gas-phase dissociative electron attachment e⁻ + GaMe2(SiCl3) → GaMe2 + SiCl3⁻ by ωB97M-V//ωB97X-D3(BJ) (remark: not checked against measurements) -> minimum energy thermochemically required for the reaction at 0 K 0.12 eV
monoclinic (P21/c) ZrO2 with La on 12.5% of the cation sites and compensating vacancies on 3.12% of the O sites, with the dopants filling adjacent cation planes in turn, normal to the polar phase's b axis, stress-free, Zr28La4O62 cell by r2SCAN+rVV10 -> Z*(La), mean 4.30 e, Z*(Zr), mean 5.26 e, Z*(O), mean -2.65 e
clean ruthenium (0001) surface, reaction MoCl5 → MoCl4* + Cl* at a full inhibitor layer of bis(dimethylamino)dimethylsilane (bound by SiMe2(NMe2)2 → SiC6H17N2* + ½ H2; 1.9 per nm²), lateral cell area: 1.57 nm² by rev-vdW-DF2//r2SCAN+rVV10 (remark: not checked against measurements; the inhibitors move aside, over an unknown barrier) -> ΔE$_{r}$ for forming the adsorbed products from the non-interacting reactants -4.02 eV
reactant complex of the gas-phase reaction CoCp(CO) + Si(OH)(OSiH3)3 → CoH(OSi(OSiH3)3)Cp(CO), triplet; second reactant: a molecular model of a lone silanol; surface modeled: silica by ωB97X-D3(BJ) -> relative entropy at 298 K and 1 bar (vs. separated reactants) -203.6 J/(mol K), r(Co–Si) for the extra bond linking the two reactants 2.95 Å, Co–Si Mayer BO (additional inter-reactant bond) 0.17, r(Co–H) for the extra bond linking the two reactants 1.90 Å, Co–H Mayer BO (additional inter-reactant bond) 0.17, q$_{Hirshfeld}$ (first reactant fragment) -0.13 e
N3≡Si• dangling bond near the Si$_{3}$N$_{4}$/Al$_{0.25}$Ga$_{0.75}$N polar-face interfaces, 1.0 Å into the amorphous Si3N4 from interface 2, the N face, (000-1), of Al0.25Ga0.75N against Si3N4, total charge 0, reaction: Si-H → bare Si + H on a nearby anion by r2SCAN + transition-state theory with a kT/h prefactor (remark: one path at one site in one model; a route with other bond changes is lower; not checked against measurements) -> common logarithm of the forward rate coefficient in s⁻¹, with zero-point correction, at 125 °C -21.6, common logarithm of the forward rate coefficient in s⁻¹, with zero-point correction, at 400 °C -7.2, log10(k$_{rev}$/s⁻¹) with zero-point energy correction at 125 °C -0.4, log10(k$_{rev}$/s⁻¹) with zero-point energy correction at 400 °C 5.3
HfSiO4 (space group I41/amd), N on O's site next to interstitial H, charge -1, spin 1/2, about C1 symmetry, nucleus: Si with 4 O at 1.61 to 1.63 Å, 3.68 Å from the atom with the most spin by r2SCAN on HSE06 geometries (remark: this charge is never the stable one; the isotropic part lacks core polarization) -> A$_{iso}$(²⁹Si) -2.45 MHz, b(²⁹Si) (A∥ = a + 2b) -1.12 MHz
the reaction RhCl3* + BH2* → RhCl2* + BH2Cl* on Rh(111) by optB88-vdW//rev-vdW-DF2 (remark: the same calculation in rev-vdW-DF2 missed its lab check) -> activation energy E$_{a}$ (reference: reactants adsorbed separately) 0.50 eV
dissociative electron capture by gaseous SnF$_{2}$Cl$_{2}$ to give SnF$_{2}$Cl⁻ and atomic chlorine by ωB97M-V//ωB97X-D3(BJ) (remark: not checked against measurements) -> minimum energy thermochemically required for the reaction at 0 K -0.56 eV
amorphous In-Ga-Zn-O (In:Ga:Zn = 1:2:1), O atom (bonded to 2 In, 1 Ga and 1 Zn at 1.99 to 2.22 Å), quenched, defect-free, sample ID 4 by LAK on r2SCAN geometries (remark: such values missed their lab check; a learned potential made the glass) -> C_Q (e²qQ/h) of ¹⁷O -1.79 MHz
β-Si$_{3}$N$_{4}$(0001) surface with OH and NH densities of 6.0 and 6.0 nm⁻², respectively, methoxo(methyl)bis(methylcyclopentadienyl)hafnium adsorbed, lateral cell area: 1.50 nm² by transition-state theory on rev-vdW-DF2//r2SCAN+rVV10 (remark: not checked against measurements; the slab has a lower form) -> Arrhenius parameter E$_{a}$ of molecular desorption at 250 °C 0.87 eV, log10(k$_{des}$/s⁻¹) for molecular desorption at 150 °C 9.3, log10(k$_{des}$/s⁻¹) for molecular desorption at 250 °C 11.3, log10(k$_{des}$/s⁻¹) for molecular desorption at 350 °C 12.6
separation of gas-phase Ta(NH$_{2}$) into neutral Ta and NH$_{2}$ fragments by B2GP-PLYP-D3(BJ)//ωB97X-D3(BJ) (remark: not checked against measurements; spin-contaminated; an atom's spin-orbit lowering may be too small) -> bond dissociation energy (BDE) at 0 K 3.90 eV
gaseous Mg(nPr)2 by PBE0-D3(BJ) -> total dipole moment 0.34 D, ε$_{HOMO}$ -5.85 eV, theoretical HOMO-LUMO separation 5.33 eV, zero-point vibrational energy 482.8 kJ mol⁻¹, S° at T = 298 K 425 J/(mol K), ω of the strongest IR band (harmonic) 3003 cm^-1
[Ir(OH)(H$_{2}$O)$_{5}$]2+ cation in aqueous media, octahedral, spin multiplicity 1 by ωB97M-V/SMD//B3LYP-D4 with 12 explicit outer waters -> mean total intrinsic atomic orbital (IAO) charge of the outer-shell waters 0.60 e
a-SiO$_{2}$ with 4.1 OH/nm², reaction O-H* + O-W(NtBu)2(NMe2)* → (O)2W(NtBu)2* + HNMe2 (later ligand exchange; following O-H* + W(NtBu)2(NMe2)2 → O-W(NtBu)2(NMe2)* + HNMe2; the grafted W is bonded to one O of the surface), 1.45 nm² slab cell by ωB97M-V//r2SCAN+rVV10 (remark: r2SCAN+rVV10 missed its lab check on barriers; may be largely strain; one patch of a glass that a learned potential made) -> activation barrier 0.72 eV, E$_{a}$,rev (from adsorbed products) 0.84 eV, overall kinetic barrier for reaction and desorption (largest cumulative climb between any state and a later one) 0.84 eV
SiFN(CH$_{3}$)$_{2}$* → N(CH$_{3}$)$_{2}$* + SiF* on Si-terminated PtSi(011) (lattice parameters b < a < c) by harmonic transition-state theory on rev-vdW-DF2 (remark: this method missed its lab check on barriers) -> log10(k$_{1}$/s⁻¹), forward step, T = 200 °C 7.4, log10(k$_{1}$/s⁻¹), forward step, T = 300 °C 8.4, log10(k$_{1}$/s⁻¹), forward step, T = 400 °C 9.1, lg(k$_{rev}$/s⁻¹) at 300 °C, site-normalised, unit coverages 6.7
the gas-phase dissociative ionization e⁻ + Rh(acac)(cod) → Rh(cod) + acac⁺ (rearranged) + 2 e⁻, acac: acetylacetonato, cod: 1,5-cyclooctadiene by ωB97M-V//ωB97X-D3(BJ) (remark: not checked against measurements) -> minimum energy thermochemically required for the reaction at 0 K 12.57 eV
adsorbed MoOCl$_{4}$ on the clean (001) surface of C54-TiSi$_{2}$, molecular adsorption, coverage 0.64 nm⁻² by r2SCAN+rVV10 (remark: partly dissociated, with a bond stretched by over 18%; the thin slab distorts; the surface is metastable, as it has a lower form; at best metastable, as a reacted form is lower in r2SCAN+rVV10) -> surface preparation energy (distortion to the adsorption geometry) 0.76 eV, adsorbate strain energy (distortion/interaction analysis) 5.35 eV, adsorbate-surface interaction energy relative to the deformed fragments -12.99 eV, nonlocal dispersion contribution to the adsorption energy -0.63 eV, ZPE change on adsorption 0.00 eV, maximum harmonic frequency of the adsorbate 707 cm^-1
the gas-phase silylation SnCl4 + SiHCl3 → Sn(SiCl3)Cl3 + HCl by transition-state theory with Eckart tunneling on CCSD(T)//ωB97X-D3(BJ) (remark: not checked against measurements; its basis overbinds saddles with such heavy atoms, so the barrier is probably too low) -> log₁₀[k$_{∞}$(100 °C)/(cm³ molec⁻¹ s⁻¹)] -46.0, log₁₀[k$_{∞}$(200 °C)/(cm³ molec⁻¹ s⁻¹)] -39.4, log₁₀[k$_{∞}$(300 °C)/(cm³ molec⁻¹ s⁻¹)] -35.0, log₁₀[k$_{∞}$(400 °C)/(cm³ molec⁻¹ s⁻¹)] -32.0
chlorinated monoclinic HfO$_{2}$($\bar{1}$11) surface with 2.3 terminal and 6.9 bridging Cl atoms per nm², reaction Cl* + BuSH → SBu* + HCl (BuSH = butanethiol), lateral cell area: 1.31 nm² by rev-vdW-DF2//r2SCAN+rVV10 (remark: r2SCAN+rVV10 missed its lab check on barriers; includes the strain of a crowded layer) -> energy barrier with respect to the adsorbed state 1.67 eV, transition-state energy relative to the separated reactants 1.19 eV
a parallel bilayer of GaSe-type AlTe on InSe sliding from AbbA BccB to AbbA CaaC stacking, sites lettered from the bottom, anions in capitals, strained to a common lattice by rev-vdW-DF2 (remark: not checked against measurements; sensitive to the choice of valence shells) -> interlayer binding energy (in AbbA BccB stacking) 16.14 meV/Å², sliding barrier (out of AbbA BccB stacking) 19.66 meV per unit cell, sliding barrier per area (out of AbbA BccB stacking) 1.376 meV/Å², sliding barrier (out of AbbA CaaC stacking) 18.69 meV per unit cell, peak interlayer shear stress (out of AbbA BccB stacking) 291 MPa
β-Ga2O3 (space group C2/m), interstitial N, charge 0, spin 1/2, about C1 symmetry, nucleus: Ga with 3 O at 1.82 to 1.84 Å and 1 N at 1.89 Å, 1.89 Å from the atom with the most spin by DFT-HSE06 (remark: the isotropic part lacks core polarization) -> gallium-69 hyperfine parameter along the principal axis of weakest coupling -61.2 MHz, intermediate-magnitude principal value of the ⁶⁹Ga hyperfine tensor -75.0 MHz, principal value of A(⁶⁹Ga) with the greatest magnitude -79.0 MHz
gas-phase ligand exchange between MoF$_{6}$ and AlH(CH$_{3}$)$_{2}$ to form MoHF$_{5}$ and Al(CH$_{3}$)$_{2}$F by ωB97X-D3(BJ) -> reacting Mo-F bond length in reactant 1 1.82 Å, Mo–F Mayer bond order in the first reactant (reacting bond) 0.97, net charge on the Mo atom in reactant 1 by Hirshfeld partitioning 1.15 e, second reactant's reacting Al–H bond length 1.59 Å, Al–H Mayer bond order in the second reactant (reacting bond) 0.94, q$_{Hirshfeld}$(Al) in reactant 2 0.55 e
amorphous In-Ga-Zn oxide (In:Ga:Zn = 1:3:2), O atom (bonded to 1 In, 1 Ga and 1 Zn; 2.63 Å from the defect) at an O vacancy holding one H (charge +1; as H on metal; the missing O was bonded to 1 In, 1 Ga and 2 Zn; nearest metals Ga at 1.7 Å, Zn at 2.1 Å, Zn at 2.3 Å, In at 2.8 Å and Ga at 3.5 Å) by HSE06 on r2SCAN geometries (remark: such values missed their lab check; a learned potential made the glass) -> C_Q (e²qQ/h) of ¹⁷O 5.48 MHz
MoS$_{2}$ bilayer in the fully eclipsed AA configuration (AbA AbA), stacking listed bottom to top, anions in uppercase by rev-vdW-DF2 (remark: not checked against measurements; sensitive to the choice of valence shells) -> energy difference ΔE with respect to the AbA BcB stacking order 71.38 meV per unit cell, van der Waals gap (distance between facing atomic planes) 3.633 Å
[Zr(NH$_{2}$O)(OH)$_{3}$(H$_{2}$O)$_{2}$](aq), pentagonal bipyramidal, singlet, ligand bound by 1 O on N and 1 amine N; ligand, in any protonation state: hydroxylamine by B3LYP-D4/C-PCM with 12 explicit outer waters -> mean bond length from Zr to the ligand's O on N 2.090 Å, mean Zr–N_amine distance 2.255 Å, average Zr–O(hydroxide) bond length 2.082 Å, average zirconium–water bond length 2.337 Å, count of donated hydrogen bonds to outer-sphere water 7, H-bond count with outer waters (solute as acceptor) 7
reactant complex (RC) for MoOCl$_{4}$ + C$_{6}$H$_{5}$OH → MoO(OC$_{6}$H$_{5}$)Cl$_{3}$ + HCl in the gas phase, singlet; second reactant: a molecular model of a phenolic hydroxyl; surface modeled: an oxidised carbon mask, or a resist by ωB97M-V//ωB97X-D3(BJ) (remark: not checked against measurements) -> ΔH_298 with respect to the isolated reactants -53.8 kJ mol⁻¹
O on N's site in a stack of monoclinic ZrO2(010) between TiN(001) electrodes with 5.5 more O per nm², in the electrode, 4.3 Å from interface 1, coordinated by 6 Ti, 9.2×10¹³ cm⁻² by DFT-HSE06 (remark: one site in one model) -> q$_{B}$(O), the net Bader charge -1.49 e
CH$_{3}$CHCH$_{2}$* → CH$_{2}$CHCH$_{2}$* + H* on Ir(211) by optB88-vdW//rev-vdW-DF2 (remark: not checked against measurements) -> surface reaction energy ΔE, each adsorbate in its own cell -0.72 eV
gas-phase reaction MoF3(OH)2 → MoF2(OH)2 + F by a collision-limit estimate on CCSD(T)//PBE0-D3(BJ) (remark: not checked against measurements) -> maximum possible log10 k∞ at 200 °C, k∞ in s⁻¹ -29.0, maximum possible log10 k∞ at 300 °C, k∞ in s⁻¹ -20.8, maximum possible log10 k∞ at 400 °C, k∞ in s⁻¹ -15.1
gas-phase reaction InMe2(NHiPr) → InHMe2 + HN=CMe2 by PBE0-D3(BJ) (remark: not checked against measurements) -> enthalpy of reaction at 298 K 101.5 kJ mol⁻¹, ΔS(298 K, 1 bar) for the reaction 172 J/(mol K)
elemental silicon, Au$_{Si}$, chemical potentials referenced to the elemental phases by r2SCAN with HSE06 band edges (remark: not checked against measurements) -> defect formation energy E^f for a mid-gap Fermi level 1.69 eV, preferred defect charge q with the electron chemical potential at mid-gap 0.00 e
polar orthorhombic (Pca21) ZrO$_{2}$ with Y on 6.25% of the cation sites and F on 3.12% of the anion sites, σ = 0, single SQS configuration, Zr$_{30}$Y$_{2}$O$_{62}$F$_{2}$ by DFT-HSE06 (remark: not checked against measurements) -> cell parameter a 5.286 Å, cell length b 5.074 Å, unit-cell parameter c 5.109 Å